Computed values

| compound | space group | case | functional | elastic constant C33 [GPa] | elastic constant C44 [GPa] | isotropic Poisson ratio (VRH) | polycrystalline P-wave velocity [km/s] | polycrystalline shear wave velocity [km/s] | elastic-constant Debye temperature T_D [K] |
|---|---|---|---|---|---|---|---|---|---|
| WTaPd4 | P4/mmm | - | SG4 | 313.6 | 120.9 | 0.328 | 4.848 | 2.453 | 331.4 |
| Ni-Cu-In compound Ni2CuIn4 | R-3m | at the lattice parameters of Ni2AuIn4 | DFT (PBEsol) | 90.77 | 35.15 | 0.354 | 3.567 | 1.695 | 211.5 |